Simulation summary

| compound | space group | case | theory | result |
|---|---|---|---|---|
| HgZnTe2 | P-4m2 | -2.25% uniaxial strain along [110], other dimensions held | PBEsol | energy relative to the unstrained cell 3.186 meV/atom; uniaxial stress, positive in tension -1.418 GPa |
| Mn₃VO₈ | Pmmm | (010) in-plane biaxial strain of +1.5%, no out-of-plane cell relaxation | MACE-MPA-0 (machine-learned potential) | energy relative to the unstrained cell 4.530 meV/atom; mean in-plane stress, positive in tension 4.631 GPa |
| Bi₂Ni₂TiSr | R3m | (0001) in-plane biaxial strain of +1.6%, no out-of-plane cell relaxation | MACE-MPA-0 (machine-learned potential) | energy relative to the unstrained cell 5.380 meV/atom; mean in-plane stress, positive in tension 2.232 GPa |
| ordered Mg₀.₂Zn₀.₈O | P3m1 | [11̄00] axis strained uniaxially by +3% | rigid-ion Morse (force field) | energy relative to the unstrained cell 3.245 meV/atom; uniaxial stress, positive in tension 3.009 GPa |